DFT results

Crystal, Case, Method, Remark, Contribution of the gas-phase electronic energy to Δ‡G at T = 25 °C [kJ mol⁻¹], Contribution of implicit solvation to the free energy of activation at 25 °C [kJ mol⁻¹], Zero-point correction to the Gibbs free energy barrier at 25 °C [kJ mol⁻¹], Thermal enthalpy term in the activation free energy at 25 °C [kJ mol⁻¹], −TΔS contribution to ΔG‡ at 25 °C [kJ mol⁻¹]
"Ga–N bond scission in GaCl2(H2O)-NH2, a molecular model of GaN, via acidic hydrolysis with H3O⁺ in water", "3 more waters included explicitly, 1 mol dm⁻³ etchant, proceeds by hydrolysis", ωB97M-V/SMD//B3LYP-D4, "this method missed its lab check; the metal has fewer neighbors than in many solids, so may react far more easily than its film; the metal may hold too few waters; ωB97M-V's barriers on metals are below measured ones", -87.4, 85.4, 5.2, -0.8, 54.9
Si–H cleavage reaction of SiF3-H with HF2⁻ in water, "3 extra explicit H2O, [etchant] = 1 M, associative pathway", ωB97M-V/SMD//B3LYP-D4, "this method missed its lab check; rough, as its top isn't a saddle", -22.8, 5.9, 2.8, 5.2, 38.5
NH3-assisted Si-O hydrolysis step in aqueous etching of SiO2 (modeled by the Si(OSiH3)2(OH)-OSiH3 cluster), "3 extra explicit H2O, [etchant] = 1 M, associative pathway", ωB97M-V/SMD//B3LYP-D4, this method missed its lab check, -25.1, 5.4, 15.5, -5.5, 68.4
aqueous cleavage of the B-O bond of B(OH)2-OSi(OH)3 (a cluster model of borosilicate glass) by acetic acid, "3 extra explicit H2O, [etchant] = 1 M, associative pathway", ωB97M-V/SMD//B3LYP-D4, this method missed its lab check, 6.5, -12.8, 7.9, -3.1, 62.5
the aqueous cleavage of the Si-C bond of Si(OH)3-C(SiH3)3 (a cluster model of SiC or SiCO) by water, "3 further explicit waters, in pure water, direct path with no adduct", ωB97M-V/SMD//B3LYP-D4, this method missed its lab check, 80.6, -7.9, 7.8, -3.0, 48.9
"aq. HO2⁻ oxidation of GeH(OH)2-SiH3 (Ge-Si bond, cluster model for SiGe)", "reactants plus 3 explicit H2O, etchant conc. 1 M, multistep oxidative route", ωB97M-V/SMD//B3LYP-D4, this method missed its lab check; ωB97M-V's barriers for Ge and SiGe are far above those from measured etch rates, -111.8, 77.9, 9.8, -1.6, 55.8
Ge–Si oxidation by H2O2(aq) in SiGe modeled as the Ge(SiH3)(OH)2-SiH3 cluster, "no further explicit waters, etchant at 1 mol/L, one-step oxidation", ωB97M-V/SMD//B3LYP-D4, "this method missed its lab check; B3LYP-D4 and ωB97M-V disagree, so the saddle may be misplaced; a lower path may exist; probably too high, as this functional overestimates saddles with a long O-O bond; ωB97M-V's barriers for Ge and SiGe are far above those from measured etch rates", 109.9, 8.2, 1.5, 0.6, 39.1
H3PO4-mediated Si–O bond scission in the SiO2 model cluster Si(OH)3-OSiH3 in water, "3 extra explicit H2O, [etchant] = 1 M, associative pathway", ωB97M-V/SMD//B3LYP-D4, this method missed its lab check, -37.4, 27.1, 16.6, -4.9, 68.0
acid hydrolysis of the Si–C bond in Si(OH)3-CH2SiH3 (a cluster model of SiC or SiCO) by H3O⁺ in aqueous solution, "4 additional explicit water molecules, 1 M etchant, direct pathway without adduct formation", ωB97M-V/SMD//B3LYP-D4, "this method missed its lab check; probably too high, as the hydronium must stay beside the bond", 36.5, 63.4, 2.8, -3.9, 61.9
aqueous-phase Si-N cleavage by HF + HCl in Si(NHSiH3)2F-NHSiH3 (SiN cluster model), associative route in 1 M pre-associated etchant with 3 extra explicit solvent waters, ωB97M-V/SMD//B3LYP-D4, this method missed its lab check; ωB97M-V's Si-N barriers are far below those from measured etch rates, 50.1, 12.3, -11.4, 2.4, -7.1
"aqueous cleavage of the Zn-O bond of Zn(OH)(H2O)2-OSn(OH)3 (a cluster model of an oxide of In, Ga, Zn or Sn, such as IGZO or ITO) by HF with H3O⁺", "with 3 extra waters treated explicitly, 1 mol L⁻¹ preassembled etchant, metal first coordinates the incoming group", ωB97M-V/SMD//B3LYP-D4, "this method missed its lab check; the metal has fewer neighbors than in many solids, so may react far more easily than its film; the metal may hold too few waters; ωB97M-V's barriers on metals are below measured ones; forms with a further bridge, which can be much lower, were left out", 69.0, -37.5, -9.6, 2.1, -6.0
wet-chemical oxidation of the Ge-Ge bond in a GeH2(OH)-GeH3 cluster representing germanium by aqueous HO2⁻, "one-step oxidation, [etchant] = 1 M, 3 extra explicit H2O", ωB97M-V/SMD//B3LYP-D4, this method missed its lab check; ωB97M-V's barriers for Ge and SiGe are far above those from measured etch rates, -54.2, 86.7, 3.3, 0.9, 49.3
aqueous cleavage of the B-N bond of B(NH2)(OH)-NHB(NH2)2 (a cluster model of boron nitride) by F⁻, "3 extra explicit H2O, [etchant] = 1 M, associative pathway", ωB97M-V/SMD//B3LYP-D4, this method missed its lab check, -17.4, 50.2, 3.7, -3.1, 60.3
H2O2-mediated Si–O bond scission in the SiO2 model cluster Si(OSiH3)2(OH)-OSiH3 in water without cleavage of the etchant's O–O bond, "3 extra explicit H2O, [etchant] = 1 M, associative pathway", ωB97M-V/SMD//B3LYP-D4, this method missed its lab check, -22.2, 41.0, 1.6, -5.8, 70.0
"aqueous reaction Al(OH)2(H2O)-OSi(OH)3 + HCl (Al–O cleavage, Al silicate cluster model)", "with 3 extra waters treated explicitly, 1 mol L⁻¹ preassembled etchant, metal first coordinates the incoming group", ωB97M-V/SMD//B3LYP-D4, "this method missed its lab check; the metal has fewer neighbors than in many solids, so may react far more easily than its film; the metal may hold too few waters; ωB97M-V's barriers on metals are below measured ones; forms with a further bridge, which can be much lower, were left out", 35.8, -6.4, 4.1, -5.2, 13.9
H3PO4-assisted Si-O hydrolysis step in aqueous etching of SiO2 (modeled by the Si(OH)2F-OSiH3 cluster), "3 extra explicit H2O, [etchant] = 1 M, associative pathway", ωB97M-V/SMD//B3LYP-D4, this method missed its lab check, -38.9, 31.1, 1.5, -6.6, 68.7
the aqueous cleavage of the Si-O bond of Si(OH)3-OSn(OH)3 (a cluster model of a silicate of Sn) by HF with H3O⁺, "3 further explicit waters, etchant at 1 mol/L, its parts already together, associative path", ωB97M-V/SMD//B3LYP-D4, "this method missed its lab check; the metal has fewer neighbors than in many solids, so may react far more easily than its film; the metal may hold too few waters; forms with a further bridge, which can be much lower, were left out", 39.4, -9.7, 7.7, -5.0, 11.4
aqueous oxidation of the Ge-Ge bond of GeH3-GeH3 (a cluster model of germanium) by H2O2, "one-step oxidation, [etchant] = 1 M, 3 extra explicit H2O", ωB97M-V/SMD//B3LYP-D4, "this method missed its lab check; B3LYP-D4 and ωB97M-V disagree, so the saddle may be misplaced; probably too high, as this functional overestimates saddles with a long O-O bond; ωB97M-V's barriers for Ge and SiGe are far above those from measured etch rates", 86.7, 50.8, -2.4, 1.0, 46.9
the aqueous cleavage of the Si-N bond of Si(NHSiH3)2(OH)-NHSiH3 (a cluster model of silicon nitride) by OH⁻, "3 further explicit waters, etchant at 1 mol/L, associative path", ωB97M-V/SMD//B3LYP-D4, this method missed its lab check; ωB97M-V's Si-N barriers are far below those from measured etch rates, 42.4, 2.1, 0.0, -8.1, 22.3
the aqueous cleavage of the Si-O bond of SiF3-OSi(CH3)3 (a cluster model of a silylated oxide or low-k film) by HF with H3O⁺, "3 further explicit waters, etchant at 1 mol/L, its parts already together, associative path", ωB97M-V/SMD//B3LYP-D4, this method missed its lab check, 24.6, -47.5, 17.2, -1.2, 60.7
rupture of the silicon–carbon bond of the low-k organosilicate model compound Si(OSiH3)(OH)2-CH3 by the HF2⁻ anion in an aqueous medium, "3 extra explicit H2O, [etchant] = 1 M, associative pathway", ωB97M-V/SMD//B3LYP-D4, this method missed its lab check, 50.3, 48.8, 3.3, 1.2, 50.1
aqueous cleavage of the Si-O bond of Si(CH3)3-OSi(OH)3 (a cluster model of a silylated oxide or low-k film) by two HF, "extra explicit H2O: 3, etchant: 1 mol/L, preassociated, pathway: direct, no adduct", ωB97M-V/SMD//B3LYP-D4, this method missed its lab check, 72.0, -42.8, 3.7, -1.5, 59.4
"silicon nitride Si-N scission by OH⁻ with N(CH3)4⁺ (aqueous, cluster model Si(OH)3-NHSiH3)", associative route in 1 M pre-associated etchant with 3 extra explicit solvent waters, ωB97M-V/SMD//B3LYP-D4, this method missed its lab check; ωB97M-V's Si-N barriers are far below those from measured etch rates, 51.3, -1.5, -1.7, -6.3, 17.4
"aqueous cleavage of the Ga-O bond of Ga(OH)2(H2O)-OSn(OH)3 (a cluster model of an oxide of In, Ga, Zn or Sn, such as IGZO or ITO) by water", "hydrolysis in pure H₂O, 3 explicit waters in addition to the reactants", ωB97M-V/SMD//B3LYP-D4, "this method missed its lab check; the metal has fewer neighbors than in many solids, so may react far more easily than its film; the metal may hold too few waters; ωB97M-V's barriers on metals are below measured ones; forms with a further bridge, which can be much lower, were left out", 17.3, 16.3, -5.9, -1.6, 2.6